Hf2Ta4VW6 (Cm, monoclinic) was studied in r2SCAN, where its G-modulus equals 85 GPa and its Young's modulus E equals 226 GPa.

Within r2SCANh, NbO2 (Immm, orthorhombic) is found to have a formation energy from the elements of -2.77 eV atom⁻¹. As measured, NbO2 (I41/a) has a formation enthalpy of -796.2 kJ/mol (298 K).

Al3CoMnNi5 (R3m, rhombohedral) was studied in r2SCAN, where its incompressibility equals 170 GPa.

ordered In0.5Ga0.5O (Amm2, orthorhombic) was studied in r2SCAN, where its theoretical density equals 6.09 g/cc, its energy above the lowest-energy combination of other phases equals 43 meV per atom, its cohesive energy Ec equals 4.38 eV atom⁻¹ and its density of states at the Fermi level equals 0.06 per eV per atom.